Crystal & Space group & System & Functional & Remark & Result & experiment \\
\hline
Pb$_{2}$TiSnO$_{6}$ & P4/mmm, no. 123 & - & PBE & - & calculated density 8.465 g/cc; mean nearest-neighbor separation 2.154 Å; length of lattice vector a 4.061 Å; c 8.054 Å; avg. NN distance at the Pb site (12 neighbors) 2.864 Å & - \\
Ti$_{2}$FeAlO$_{6}$ & Pmm2, no. 25 & - & rev-vdW-DF2 & - & calculated density 4.076 g/cc; mean nearest-neighbor separation 1.850 Å; length of lattice vector a 3.428 Å; lattice parameter b 6.816 Å; c 4.787 Å; avg. NN distance at the Ti site (4 neighbors) 1.997 Å & - \\
MoCrSi2S2 & P2/m & - & PBEsol & not the ground state & calculated density 4.576 g/cc; mean nearest-neighbor separation 2.303 Å; length of lattice vector a 5.912 Å; lattice parameter b 2.777 Å; c 5.964 Å; conventional unit-cell parameter β 96.16 degrees & - \\
SnHgSeTe & R3m, no. 160 & - & rVV10 & - & calculated density 7.548 g/cc; mean nearest-neighbor separation 3.035 Å; length of lattice vector a 4.359 Å; c 21.09 Å; avg. NN distance at the Hg site (6 neighbors) 3.065 Å & - \\
AlB$_{5}$P$_{6}$ & P$\bar{6}$2m, no. 189 & - & PBE+D3(BJ) & - & calculated density 2.256 g/cc; mean nearest-neighbor separation 1.893 Å; length of lattice vector a 5.759 Å; c 6.839 Å; mean radius of the first coordination shell around the phosphorus site 1.875 Å & - \\
MnPdPtNi & Pmmm & - & PBE & - & calculated density 12.40 g/cc; mean nearest-neighbor separation 2.675 Å; length of lattice vector a 3.707 Å; lattice parameter b 3.858 Å; c 3.885 Å; avg. NN distance at the Pd site (12 neighbors) 2.699 Å & - \\
Pd2Ge & P63/mmc & - & PBEsol & - & calculated density 10.81 g/cc; mean nearest-neighbor separation 2.569 Å; length of lattice vector a 4.265 Å; c 5.567 Å; mean radius of the first coordination shell around the palladium site 2.777 Å & Pd2Ge (Fe2P type, P-62m): density 10.69 g/cm³ (X-ray density) \\
PtPd$_{2}$TiSi$_{4}$ & Pm, no. 6 & - & PBE & - & calculated density 7.737 g/cc; mean nearest-neighbor separation 2.489 Å; length of lattice vector a 5.839 Å; lattice parameter b 3.206 Å; c 6.515 Å; conventional unit-cell parameter β 90.43 degrees & - \\
zinc oxide & P4/nmm, no. 129 & - & rev-vdW-DF2 & - & calculated density 4.902 g/cc; mean nearest-neighbor separation 2.013 Å; length of lattice vector a 3.985 Å; c 3.472 Å; avg. NN distance at the Zn site (4 neighbors) 2.013 Å & ZnO (zincite, P63mc): density 5.6 g/cm³ \\
Sr2HfNbO6 & P4/mmm & - & r2SCAN & - & calculated density 6.667 g/cc; mean nearest-neighbor separation 2.199 Å; length of lattice vector a 4.068 Å; c 8.166 Å; avg. NN distance at the Hf site (6 neighbors) 2.043 Å & - \\
NbTiN$_{2}$ & P$\bar{6}$, no. 174 & - & PBEsol & - & calculated density 6.468 g/cc; mean nearest-neighbor separation 2.028 Å; length of lattice vector a 5.118 Å; c 5.732 Å; mean radius of the first coordination shell around the titanium site 2.048 Å & - \\
BAs & P63/mmc & - & rev-vdW-DF2 & - & calculated density 3.879 g/cc; mean nearest-neighbor separation 1.948 Å; length of lattice vector a 3.373 Å; avg. NN distance at the As site (3 neighbors) 1.948 Å & BAs (F-43m): density 5.22 g/cm³ \\
cubic SRO & Pm$\bar{3}$m, no. 221 & - & PBE & not the ground state & calculated density 6.263 g/cc; mean nearest-neighbor separation 2.152 Å; length of lattice vector a 3.974 Å; avg. NN distance at the Ru site (6 neighbors) 1.987 Å & SrRuO3 (orthorhombic perovskite, Pnma): density 6518 kg/m³ \\
TiPS$_{3}$ & C2/m, no. 12 & - & rev-vdW-DF2 & - & calculated density 3.067 g/cc; mean nearest-neighbor separation 2.157 Å; length of lattice vector a 5.906 Å; lattice parameter b 10.22 Å; c 6.579 Å; conventional unit-cell parameter β 107.4 degrees & - \\
NbMo$_{3}$S$_{8}$ & Pmm2, no. 25 & - & r2SCAN+D3(BJ) & - & calculated density 4.851 g/cc; mean nearest-neighbor separation 2.410 Å; length of lattice vector a 3.214 Å; lattice parameter b 12.18 Å; c 5.572 Å; avg. NN distance at the Nb site (6 neighbors) 2.441 Å & - \\
B4 magnesium oxide & - & - & PBE & - & calculated density 2.756 g/cc; mean nearest-neighbor separation 1.990 Å; length of lattice vector a 3.312 Å; c 5.112 Å; shortest interatomic distance involving Mg 1.990 Å & MgO (periclase, Fm-3m): density 3.56 g/cm³ \\
LiNb$_{2}$O$_{4}$ & Fd$\bar{3}$m, no. 227 & - & PBEsol & - & calculated density 5.552 g/cc; mean nearest-neighbor separation 1.947 Å; length of lattice vector a 8.501 Å; avg. NN distance at the Nb site (6 neighbors) 2.099 Å & - \\
gallium nitride & P$\bar{6}$m2, no. 187 & - & PBE & - & calculated density 6.738 g/cc; mean nearest-neighbor separation 2.182 Å; length of lattice vector a 2.980 Å; c 2.683 Å; shortest interatomic distance involving Ga 2.182 Å & GaN (wurtzite, P63mc): density 6.095 g/cm³ (300 K) \\
Cd$_{4}$Zn$_{4}$S$_{3}$Te$_{5}$ & P3m1, no. 156 & - & PBEsol & - & calculated density 5.459 g/cc; mean nearest-neighbor separation 2.551 Å; length of lattice vector a 4.245 Å; c 28.17 Å; avg. NN distance at the Cd site (4 neighbors) 2.702 Å & - \\
α-arsenic & - & optimized at 2 GPa from an initial R$\bar{3}$m cell & PBE+D3(BJ) & - & calculated density 6.165 g/cc; mean nearest-neighbor separation 2.528 Å; shortest interatomic distance involving As 2.528 Å & As (gray, rhombohedral, R-3m) at ambient pressure: density 5720 kg/m³ (293 K) \\
indium niobate & Cmmm, no. 65 & - & LDA & - & calculated density 6.265 g/cc; mean nearest-neighbor separation 1.988 Å; length of lattice vector a 6.704 Å; lattice parameter b 6.897 Å; c 3.115 Å; avg. NN distance at the In site (6 neighbors) 2.131 Å & - \\
LaTiAl$_{2}$O$_{6}$ & P$\bar{3}$m1, no. 164 & - & PBE & - & calculated density 4.716 g/cc; mean nearest-neighbor separation 1.940 Å; length of lattice vector a 3.448 Å; c 11.52 Å; avg. NN distance at the Ti site (6 neighbors) 2.165 Å & - \\
β-silicon nitride & - & P63 starting geometry & PBE & - & calculated density 3.130 g/cc; mean nearest-neighbor separation 1.745 Å; length of lattice vector a 7.664 Å; c 2.926 Å; shortest interatomic distance involving Si 1.743 Å & density 3.193 g/cm³ (β, powder, X-ray density, X-ray diffraction), a = 7.604 Å (β, X-ray diffraction) \\
SiGe & R$\bar{3}$m, no. 166 & - & rev-vdW-DF2 & - & calculated density 4.713 g/cc; mean nearest-neighbor separation 2.577 Å; length of lattice vector a 2.870 Å; c 29.84 Å; mean radius of the first coordination shell around the silicon site 2.577 Å & - \\
KAgO & F$\bar{4}$3m, no. 216 & - & PBE & - & calculated density 4.681 g/cc; mean nearest-neighbor separation 2.658 Å; length of lattice vector a 6.138 Å; avg. NN distance at the K site (4 neighbors) 2.658 Å & KAgO (tetragonal, I-4): density 4.01 g/cm³ (directly measured density) \\
WCrO$_{6}$ & P4mm, no. 99 & - & PBE & - & calculated density 4.863 g/cc; mean nearest-neighbor separation 1.723 Å; length of lattice vector a 5.109 Å; avg. NN distance at the Cr site (5 neighbors) 1.752 Å & - \\
FeCo2Mn & C2/m & - & PBEsol & - & calculated density 8.690 g/cc; mean nearest-neighbor separation 2.414 Å; length of lattice vector a 4.866 Å; lattice parameter b 7.901 Å; c 2.424 Å; conventional unit-cell parameter β 110.3 degrees & - \\
Pb3HfF10 & Pmmm & - & PBE & - & calculated density 8.101 g/cc; mean nearest-neighbor separation 2.349 Å; length of lattice vector a 3.822 Å; lattice parameter b 6.923 Å; c 7.670 Å; avg. NN distance at the Hf site (4 neighbors) 2.063 Å & - \\
NbZrCrN$_{3}$ & I4mm, no. 107 & - & PBE & not the ground state & calculated density 7.087 g/cc; mean nearest-neighbor separation 2.087 Å; length of lattice vector a 3.145 Å; c 13.18 Å; avg. NN distance at the Nb site (6 neighbors) 2.221 Å & - \\
PtAl2 & I4/mmm & - & PBE & - & calculated density 8.989 g/cc; mean nearest-neighbor separation 2.600 Å; length of lattice vector a 3.412 Å; c 7.904 Å; avg. NN distance at the Pt site (10 neighbors) 2.720 Å & PtAl2 (Fm-3m): density 7.963 g/cm³ (X-ray) \\
Li$_{2}$PdGa & F$\bar{4}$3m, no. 216 & - & PBEsol & - & calculated density 5.736 g/cc; mean nearest-neighbor separation 2.614 Å; length of lattice vector a 6.037 Å; avg. NN distance at the Pd site (8 neighbors) 2.614 Å & - \\
Sn$_{2}$GeSiO$_{8}$ & P1, no. 1 & - & r2SCAN & - & calculated density 6.303 g/cc; mean nearest-neighbor separation 1.865 Å; length of lattice vector a 5.395 Å; lattice parameter b 5.401 Å; c 9.607 Å & - \\